{"compound": "YIr₃B₂ (yttrium iridium boride)", "space_group": "#191", "method": "AM05", "density of states within about 0.2 eV of the Fermi level [states/eV per atom]": 0.320}
{"compound": "TiGeSi", "space_group": "#15", "method": "r²SCAN+SOC", "density of states within about 0.2 eV of the Fermi level [states/eV per atom]": 0.346}
{"compound": "intermetallic LaZnAl", "space_group": "#12", "system": "on the lattice of LaNiAl", "method": "HSE06 hybrid DFT", "remark": "doubtful: a control may not isolate what it is meant to, or may not be quite as described", "density of states within about 0.2 eV of the Fermi level [states/eV per atom]": 0.299}
{"compound": "Ga₃AlN₃Sb", "space_group": "#160", "method": "SCAN", "density of states within about 0.2 eV of the Fermi level [states/eV per atom]": 0.270}